Calculated properties

r2SCAN meta-GGA predicts that Tl2CsF7 (space group I4/mmm, No. 139) has an E_form of -2.2 eV per atom.
r2SCAN meta-GGA predicts that PtRhHf (space group P4/nmm, No. 129) has an E_form of -0.8 eV per atom.
r2SCAN+U gives ThFeI5Cl (space group P1, No. 1) an E_form of -1.2 eV per atom.
r2SCAN meta-GGA gives AgCsF4 (space group I4/mcm, No. 140) an E_form of -1.9 eV per atom.